Calculated properties

Crystal & Space group & System & Theory & Minimum optical phonon frequency ω$_{min}$ at the Γ point (imaginary modes negative) [cm⁻¹] \\
\hline
BeZn2 & I4/mmm & - & GGA-PBEsol & 102.5 \\
Ag$_{2}$In$_{2}$MgSr & P$\bar{3}$m1 & shear strain of +4.5% between the [1$\bar{1}$00] and [0001] directions & HSE & 45.88 \\